MACE-MPA-0 (machine-learned potential) run on Sn6SiO8 (F-43m) (remark: without LO-TO splitting) finished: top zone-centre optical mode = 763 cm-1
DFT-PBEsol run on CdHOBr (P63mc), +4.5% biaxial strain in the (0001) plane finished: min. optical phonon freq. at Γ (imag. as negative) = 35.70 cm-1, one-third of the trace of the high-frequency dielectric tensor = 4.441, direction-averaged n(0) = 2.107, refractive index difference ne − no = -0.057
HISS run on potassium silver zirconium selenide KAg3ZrSe4 (P-43m) finished: electron effective mass m* = 0.33 m0
r2SCAN+rVV10+SOC run on Ga2AlBP4 (P3m1) finished: V/N = 18.1 A^3/atom